{"compound": "InGaAl2S6", "space_group": "R3", "method": "r2SCAN+rVV10", "remark": "doubtful: it includes the strain energy of another functional's geometry", "formation energy per atom [eV per atom]": -1.00}
{"compound": "ZrSiC2", "space_group": "P3m1", "method": "RPBE", "remark": "doubtful: it includes the strain energy of another functional's geometry", "formation energy per atom [eV per atom]": -0.05}
{"compound": "rutile SnO2", "method": "DFT-PBE", "formation energy per atom [eV per atom]": -1.64, "expt.": "formation enthalpy = -138.8 kcal/mol (rutile)"}
{"compound": "TiNbN2", "space_group": "I4_1/amd", "method": "DFT-PBE", "remark": "doubtful: it includes the strain energy of another functional's geometry", "formation energy per atom [eV per atom]": -1.35}
{"compound": "ordered Si0.5Ge0.125Sn0.375", "space_group": "P2", "method": "DFT (LDA)", "formation energy per atom [eV per atom]": 0.13}
{"compound": "Ti2V2Ru3Co5", "space_group": "P6_3/mmc", "method": "DFT-PBE", "formation energy per atom [eV per atom]": -0.05}
{"compound": "Ba2FeNbO6", "space_group": "P4/mmm", "method": "revTPSS", "remark": "not the ground state; doubtful: it includes the strain energy of another functional's geometry", "formation energy per atom [eV per atom]": -2.44}
{"compound": "In3BN4", "space_group": "P3m1", "method": "PW91", "remark": "doubtful: it includes the strain energy of another functional's geometry", "formation energy per atom [eV per atom]": 0.24}
{"compound": "CaTiCl5", "space_group": "C2/c", "method": "PET-OMat-S (machine-learned potential)", "formation energy per atom [eV per atom]": -2.06}
{"compound": "WMoMnB2", "space_group": "Cmmm", "method": "revPBE", "remark": "doubtful: it includes the strain energy of another functional's geometry", "formation energy per atom [eV per atom]": -0.46}
{"compound": "ordered Ge0.1Si0.9", "space_group": "Imm2", "method": "DFT-PBE", "remark": "doubtful: it includes the strain energy of another functional's geometry", "formation energy per atom [eV per atom]": 0.01}
{"compound": "Rb2Mn2CoO4", "space_group": "C2/c", "method": "PBE+U", "formation energy per atom [eV per atom]": -1.64}
{"compound": "Ga4NPAs2", "space_group": "P-42m", "method": "WC", "remark": "doubtful: it includes the strain energy of another functional's geometry", "formation energy per atom [eV per atom]": -0.20}
{"compound": "AuAlO2", "space_group": "R-3m", "method": "r2SCAN+rVV10", "formation energy per atom [eV per atom]": -2.18}
{"compound": "B20 NiSi", "method": "AM05", "remark": "doubtful: it includes the strain energy of another functional's geometry", "formation energy per atom [eV per atom]": -0.54, "expt.": "NiSi (Pnma): formation enthalpy = -85.772 kJ/mol"}
{"compound": "Pb3Sn2TiO9", "space_group": "Pm", "method": "TPSS", "formation energy per atom [eV per atom]": -1.81}